r2SCAN+rVV10 run on AgSe3Te (C2/m, monoclinic) finished: states at the Fermi level = 0.064 per eV per atom
r2SCAN+rVV10 run on AuBi2Y (P4/nmm, tetragonal) finished: states at the Fermi level = 0.33 per eV per atom
r²SCAN run on B2Ru3Y (P6/mmm, hexagonal) finished: states at the Fermi level = 0.60 per eV per atom
r²SCAN run on Mo3Ta2V3 (Immm, orthorhombic) finished: states at the Fermi level = 0.92 per eV per atom
r²SCAN run on Co4GeN (C2/c) finished: states at the Fermi level = 0.49 per eV per atom
r²SCAN run on Re3Pd (P63/mmc) finished: states at the Fermi level = 0.35 per eV per atom
r²SCAN run on Ca6FO5 (C2/m, monoclinic) finished: states at the Fermi level = 0.18 per eV per atom
r²SCAN run on GaHoPt (Pnma, orthorhombic) finished: states at the Fermi level = 0.48 per eV per atom
r²SCAN run on FeNb4Ta5 (P4/mmm, tetragonal) finished: states at the Fermi level = 1.15 per eV per atom
r2SCAN+rVV10 run on C10H8AgN2O10V4 (P-1, triclinic) finished: states at the Fermi level = 0.065 per eV per atom
r²SCAN run on CrMnRh4Al2 (P4/mmm) finished: states at the Fermi level = 0.34 per eV per atom
r²SCAN run on A15 Mo3Sn (Pm-3n, cubic) finished: states at the Fermi level = 0.55 per eV per atom
r²SCAN run on AgAuTe (F-43m, cubic) finished: states at the Fermi level = 0.048 per eV per atom
r²SCAN run on AsPt4Sn3Sr2 (P-4m2, tetragonal) finished: states at the Fermi level = 0.43 per eV per atom
r²SCAN run on Sc4CP (C2/c) finished: states at the Fermi level = 0.56 per eV per atom
r²SCAN run on VMoRhPt (Pmmm) finished: states at the Fermi level = 0.52 per eV per atom
r²SCAN run on As4Ca3Rh2 (C2/m, monoclinic) finished: states at the Fermi level = 0.34 per eV per atom
r²SCAN run on AlMnRuV (F-43m, cubic) finished: states at the Fermi level = 0.54 per eV per atom
r²SCAN run on Co2Ge2Nd (I4/mmm, tetragonal) finished: states at the Fermi level = 0.54 per eV per atom
r²SCAN run on Ir3PtSi4Y2 (P-4m2, tetragonal) finished: states at the Fermi level = 0.34 per eV per atom
r²SCAN run on Ru2Zr13 (P-1, triclinic) finished: states at the Fermi level = 1.01 per eV per atom
r²SCAN run on Ti4Al2CO (P-3m1) finished: states at the Fermi level = 0.41 per eV per atom
r²SCAN run on AsS5Y6 (C2/m, monoclinic) finished: states at the Fermi level = 0.42 per eV per atom
r²SCAN run on BaGaInMg2 (I4mm, tetragonal) finished: states at the Fermi level = 0.42 per eV per atom
r²SCAN run on AgAu2Ga2MgY3 (Amm2, orthorhombic) finished: states at the Fermi level = 0.50 per eV per atom
r²SCAN run on Au2PPd8 (Immm, orthorhombic) finished: states at the Fermi level = 0.39 per eV per atom
r²SCAN run on YCuP2 (P4/nmm) finished: states at the Fermi level = 0.22 per eV per atom
r2SCAN+rVV10 run on Se3Te4Y8Zn (R-3m, rhombohedral) finished: states at the Fermi level = 0.47 per eV per atom
r2SCAN+rVV10 run on Ba4PtI3 (P2/c) finished: states at the Fermi level = 0.15 per eV per atom
r²SCAN run on NiPd2Cu (P4/mmm) finished: states at the Fermi level = 0.67 per eV per atom
r²SCAN run on Cr2Ni5Rh2 (C2/m, monoclinic) finished: states at the Fermi level = 1.10 per eV per atom
r²SCAN run on Sc2Zr4Ge3C3 (C2/c) finished: states at the Fermi level = 0.25 per eV per atom